amorphous SiO2 with 4.1 Si-CH3 per nm², etch step (*O)3Si(CH3) + HF(g) → (*O)3SiF + CH4(g) (HF replacing CH3), at the Si that starts bonded to O at 1.61, O at 1.64, O at 1.66 and C at 1.84 Å, whose 1.84 Å bond breaks, 1.45 nm² cell by HSE06-D3(BJ)//r2SCAN+rVV10 (remark: may include the release of crowding strain; one patch of a glass that a learned potential made; one site of one small amorphous model) → theoretical electronic gap of the thin product slab (surface states included, no gas-phase products present) 6.85 eV, E$_{HOMO}$ of the reacted slab (E$_{vac}$ = 0, any gas product removed) -8.07 eV, position of the slab's lowest empty electronic level after the step and loss of any gaseous product (vacuum level set to zero) -1.22 eV